Simulation summary

Q: What does DD-PBE0 give for Si self-diffusion along the Σ11 (113)[1-10] symmetric tilt grain boundary in diamond-cubic Si (charge 0) (remark: not checked against measurements; not relaxed in its magnetic state)?
A: The activation energy in the easiest direction minus the bulk's is -1.40 eV.

Q: What does DFT-PBEsol give for W diffusion along the Σ7 (21-30)[0001] symmetric tilt grain boundary in hcp Ru (remark: the same calculation in r2SCAN missed its lab check; may depend on the cell's width)?
A: The activation energy in the easiest direction minus the bulk's is -2.67 eV and the activation energy in the easiest direction minus the bulk's, plus the segregation energy is -3.06 eV.